First-principles data

MgNi2Al in P4/mmm was studied in MACE-MPA-0 (machine-learned potential), where its bulk modulus equals 112 GPa.

Within MACE-MPA-0 (machine-learned potential), Pt2Cu2InSn in I4mm is found to have a bulk modulus of 119 GPa.

Ga5As4Sb in R3m was studied in DFT (PBEsol), where its bulk modulus equals 64 GPa.

Within DFT (PBEsol), NbIr2 in Cmcm is found to have a bulk modulus of 302 GPa.

Within DFT (PBEsol), Sc2TiZn3 in Cmmm is found to have a bulk modulus of 95 GPa.

Within MACE-MPA-0 (machine-learned potential), Ca2Mg2SiGe in Pmc21 is found to have a bulk modulus of 51 GPa.

Within DFT (PBEsol), Rb2HgSe in Fm-3m is found to have a bulk modulus of 18 GPa.

Within MACE-MPA-0 (machine-learned potential), Cd2GeSe4 in I-42m is found to have a bulk modulus of 25 GPa.